Simulation summary

ordered PbSnS0.5Te1.25Se0.25 [P2/m, no. 10]; PBE0; theoretical bandgap: 0.92 eV